Formula & System & Method & Remark & Quadrupole coupling C_Q of ¹⁷O [MHz] \\
\hline
a-InGaZnO$_4$ model prepared by cooling at 270 K/ps & O atom (bonded to 1 In, 1 Ga and 2 Zn at 1.84 to 2.18 Å), quenched structure 4, no defects & LAK on r²SCAN geometries & such values missed their lab check; a learned potential made the glass; the sign means little, as η is near 1 & 2.36 \\